Computed values

PET-MAD-S 1.6 (machine-learned potential) gives ordered Sr$_{0.25}$Ca$_{0.75}$Mg$_{2}$ [P3m1] a Hill shear modulus of 18.37 GPa, a Young's modulus (Voigt–Reuss–Hill average) of 45.09 GPa, a largest normal-mode wavenumber at the simulation cell's Brillouin-zone center of 264.4 cm-1, a formation energy referenced to the P63/mmc phases of CaMg$_{2}$ and SrMg$_{2}$ of 2.008 meV atom⁻¹, a ν$_{VRH}$ of 0.227 and a speed of sound (longitudinal, polycrystalline) of 5.252 km/s.
LDA gives ScGaAlInO6 [R3] a Hill shear modulus of 96.23 GPa, a Young's modulus (Voigt–Reuss–Hill average) of 251.0 GPa, an elastic tensor component C$_{11}$ of 371.1 GPa, an elastic tensor component C$_{12}$ of 174.8 GPa, an elastic tensor component C$_{13}$ of 135.7 GPa and an elastic tensor component C$_{33}$ of 306.2 GPa.